DFT results

HSE06+D3 run on HgCdSO3F4 in P21 finished: V/N = 13 Å³/atom
HSEsol run on triclinic Sr7PdSc16Se32 in P-1 finished: calculated VBM–CBM gap = 1.0 eV
r²SCAN run on hexagonal La2Lu3YMoSb2 in P-6m2 finished: rigidity modulus = 37 GPa, E-modulus = 93 GPa
r²SCAN run on (100)-oriented orthorhombic WSi surface in Pnma finished: specific surface energy = 2.6 J/m2
r²SCAN run on (0001)-oriented trigonal RbAc5P4Te2 surface in P-3m1 (remark: may be polar) finished: specific surface energy = 0.9 J/m2
HSE06+D3 run on orthorhombic Ba3Pd(PF6)8 in Amm2 finished: mass density = 3.02 g/cm³, energy relative to competing phases = 42 meV per atom
r²SCAN run on Cs2PdSi5Se4S8 in I4/mcm, (110) surface (remark: may be polar) finished: specific surface energy = 0.3 J/m2
an optimally tuned hybrid (PBE-based) run on MgSi4C4O in P-3m1 finished: calculated band gap indirectness (E_dir − Eg) from the optimally tuned hybrid = 1.27 eV, tuned short-range exact-exchange admixture = 19.8 %, WF spread Ω for the orbital used to tune the hybrid = 2.13 Å²
r²SCAN run on Mn3Fe2Ge3 in P63/mcm, (10-12) surface finished: specific surface energy = 1.3 J/m2
r²SCAN run on (100)-oriented tetragonal Co2NbAl surface in I4/mmm finished: specific surface energy = 2.5 J/m2
r²SCAN run on delafossite PrCuO2 finished: formation enthalpy = -2.4 eV atom⁻¹
r²SCAN run on (21-30)-oriented trigonal TiTaMo surface in P3m1 finished: specific surface energy = 2.6 J/m2
r2SCAN+U run on Ba3CrO5 in I4/mcm finished: mass density = 5.81 g/cm³, energy relative to competing phases = -9 meV per atom
r2SCAN+rVV10 run on MgScInS4 in P-4m2 finished: formation enthalpy = -1.6 eV atom⁻¹
r2SCAN+rVV10 run on K3Rh9In3Sn8 in P-6m2 finished: rigidity modulus = 16 GPa, E-modulus = 42 GPa
r2SCAN+rVV10 run on KSrCaYTe4 in Imma, neutral Te vacancy, Te-rich finished: defect formation energy = 4.6 eV
r²SCAN run on hexagonal FeV2N3 in P-6m2 finished: magnetic moment per atom = 0.0 μB/atom
r2SCAN+rVV10 run on tetragonal stannic sulfide in I-42d finished: magnetic moment per atom = 0.0 μB/atom
r²SCAN run on monoclinic CoRuAlSi in P2_1 finished: rigidity modulus = 101 GPa, E-modulus = 259 GPa
r²SCAN run on tetragonal Si2OSeS2 in P-4n2 finished: formation enthalpy = -1.2 eV atom⁻¹
r²SCAN run on (111)-oriented orthorhombic ZrTi3O8 surface in C222 finished: specific surface energy = 0.8 J/m2
r2SCANh run on orthorhombic zinc monouranate in Cmmm finished: calculated minimum direct band gap = 3.22 eV, mass density = 8.18 g/cm³
HSE06 run on trigonal Zn2Ni(BF4)2F6 in P-3 finished: calculated VBM–CBM gap = 3.4 eV
r2SCAN+rVV10 run on cubic Ac3SnC in Pm-3m finished: mass density = 8.43 g/cm³, energy relative to competing phases = 82 meV per atom, cohesive energy = 4.95 eV atom⁻¹, electronic density of states at the Fermi level N(EF) = 0.50 per eV per atom
r²SCAN run on orthorhombic Mg3Pt7Au4 in Cmmm finished: formation enthalpy = -0.5 eV atom⁻¹
r²SCAN run on trigonal Ti2VCrSi8 in P3_221 finished: formation enthalpy = -0.4 eV atom⁻¹
r²SCAN run on Zn2InNbN4 in I-42m finished: optical dielectric constant calculated with r2SCAN = 6.70
r²SCAN run on Al8NbMo3N16H8 in P-3m1 finished: V/N = 11 Å³/atom
r²SCAN run on Cu2Au5 in C2/c, (001) surface finished: specific surface energy = 1.0 J/m2
r2SCAN+U+rVV10 run on rhombohedral nickel(IV) oxide in R-3m finished: formation enthalpy = -0.7 eV atom⁻¹
r2SCAN+U run on monoclinic Cr3SbO6 in P2/c finished: formation enthalpy = -2.1 eV atom⁻¹
r2SCAN+rVV10 run on (10-10)-oriented wurtzite beryllium telluride surface finished: IP = 5.4 eV